First-principles data

| compound | space group | case | functional | remark | result |
|---|---|---|---|---|---|
| YScSn | P4/nmm | neutral Sc vacancy, 24-atom cell | BLYP | - | density of states within about 0.4 eV of the Fermi level 1.174 states/eV per atom |
| Nb3Rh7 | P-1 | neutral N interstitial, 30-atom cell | HISS | - | density of states within about 0.4 eV of the Fermi level 0.437 states/eV per atom |
| MoFeCo3 | P1 | - | r²SCAN+rVV10 | - | density of states within about 0.4 eV of the Fermi level 0.846 states/eV per atom; spin polarisation near the Fermi level -38.67 %; largest spin moment on one atom 2.865 μB |
| TiSiGe | Pm | - | r2SCAN meta-GGA | doubtful: the average over energy may be far from the value at the Fermi level itself, and can even change the other way | density of states within about 0.4 eV of the Fermi level 0.295 states/eV per atom |
| WRu5Al4 | P4/mmm | V_Ru^{0} defect (site 2 of 3), calculated in a cell of 40 atoms | r²SCAN+SOC | - | density of states within about 0.4 eV of the Fermi level 0.652 states/eV per atom |
| RhPdBi4 | P4/mmm | Cd_Bi defect, 1-in-16 replacement | DFT (PBEsol) | - | density of states within about 0.4 eV of the Fermi level 0.501 states/eV per atom |
| VRh | P4/mmm | Mn_V defect, 1-in-16 replacement | DFT (PBEsol) | - | density of states within about 0.4 eV of the Fermi level 1.024 states/eV per atom |
| TiWN | I41md | - | HSE06 hybrid DFT | - | density of states within about 0.4 eV of the Fermi level 0.394 states/eV per atom |
| PtPdNi2Si2 | P4mm | Ni_Pt^{0} defect, calculated in a cell of 24 atoms | rVV10 | - | density of states within about 0.4 eV of the Fermi level 0.214 states/eV per atom |
| ZrVRh6 | P4/mmm | W substituting for V, 1 in 4 | r²SCAN+SOC | - | density of states within about 0.4 eV of the Fermi level 0.684 states/eV per atom |
| FeIr3 | Pm-3m | Mo_Fe defect, 25% Mo doping | optB88-vdW | - | density of states within about 0.4 eV of the Fermi level 0.985 states/eV per atom; spin polarisation near the Fermi level 10.98 %; net spin moment of the cell 9.804 μB; largest spin moment on one atom 2.713 μB |
| Ti2ZrMoTe8 | P2/m | - | DFT-LDA | not the ground state | density of states within about 0.4 eV of the Fermi level 0.633 states/eV per atom; largest spin moment on one atom 0.000 μB |
| NiHg4 | Im-3m | - | HISS | - | density of states within about 0.4 eV of the Fermi level 0.225 states/eV per atom |
| HfSeTe | P3m1 | - | r²SCAN+D3(BJ) | - | density of states within about 0.4 eV of the Fermi level 0.160 states/eV per atom |
| TiWPt2Si4 | P4/mmm | Nb_Ti defect, 1-in-4 replacement | DFT (PBEsol) | - | density of states within about 0.4 eV of the Fermi level 0.493 states/eV per atom |
| ZrPd5Ga | P4/mmm | - | revTPSS | - | density of states within about 0.4 eV of the Fermi level 0.207 states/eV per atom |
| Ag9Ga2Sn | P4/mmm | - | rSCAN | doubtful | density of states within about 0.4 eV of the Fermi level 0.326 states/eV per atom |
| ZrRuGe | Pnma | - | SCAN | doubtful: the average over energy may be far from the value at the Fermi level itself, and can even change the other way | density of states within about 0.4 eV of the Fermi level 0.415 states/eV per atom |
| Y6InTe5 | C2/m | V_Y^{0} defect (site 1 of 2), calculated in a cell of 36 atoms | HSE06 hybrid DFT | - | density of states within about 0.4 eV of the Fermi level 0.306 states/eV per atom |
| Sr3Ta2O7 | I4/mmm | V_Ta^{0} defect, calculated in a cell of 24 atoms | r2SCAN meta-GGA | - | density of states within about 0.4 eV of the Fermi level 0.377 states/eV per atom |
| Pd | - | W_Pd defect, 1-in-27 replacement | DFT (PBEsol) | - | density of states within about 0.4 eV of the Fermi level 1.380 states/eV per atom |
| V2PdAuS4 | P-3m1 | Sn_V defect, 1-in-8 replacement | DFT (PBEsol) | - | density of states within about 0.4 eV of the Fermi level 0.441 states/eV per atom; spin polarisation near the Fermi level -3.98 %; net spin moment of the cell 1.496 μB; largest spin moment on one atom 0.422 μB |
| MgPd14In | P4/mmm | neutral Pd vacancy (site 2 of 5), 32-atom cell | HSE06 hybrid DFT | - | density of states within about 0.4 eV of the Fermi level 0.766 states/eV per atom |
| B2 MoW | Pm-3m | - | DFT (PBEsol) | - | density of states within about 0.4 eV of the Fermi level 0.546 states/eV per atom; shear modulus (Hill average) 141.8 GPa; Young's modulus (Hill average) 367.8 GPa; energy of mixing from Mo and W in the Im-3m structure -9.562 meV/atom; Poisson's ratio (Hill average) 0.297; longitudinal speed of sound in a polycrystal 5.726 km/s |